Computed values

Crystal, Symmetry, Case, Functional, Remark, Result
AlOs, "Pm3̄m, no. 221", 0.2 at.% Os-rich, r2SCAN + transition-state theory with r2SCAN vibrations, this method missed its lab check on diffusion in compounds; uses lower magnetic states in which it wasn't relaxed; a lower path may exist, Arrhenius activation energy at 300 °C of the net-transport (not tracer) diffusivity of Os 4.78 eV; log10 of the net-transport (not tracer) diffusivity of Os in cm²/s at 100 °C -62.6; log10 of the net-transport (not tracer) diffusivity of Os in cm²/s at 300 °C -42.2; log10 of the net-transport (not tracer) diffusivity of Os in cm²/s at 400 °C -35.9; prefactor of the net-transport (not tracer) diffusivity of Os 0.7 cm²/s; activation volume of the net-transport (not tracer) diffusivity of Os 1.18 atomic volumes
Al₃Os₂, "I4/mmm, no. 139", at stoichiometry, PBEsol + transition-state theory with r2SCAN vibrations, the same calculation in r2SCAN missed its lab check on diffusion in compounds; a lower path may exist; uses lower magnetic states in which it wasn't relaxed, Arrhenius activation energy at 300 °C of the net-transport (not tracer) diffusivity of Os (in the basal plane) 4.22 eV; log10 of the net-transport (not tracer) diffusivity of Os in cm²/s at 100 °C (in the basal plane) -59.5; log10 of the net-transport (not tracer) diffusivity of Os in cm²/s at 300 °C (in the basal plane) -39.7; log10 of the net-transport (not tracer) diffusivity of Os in cm²/s at 400 °C (in the basal plane) -34.2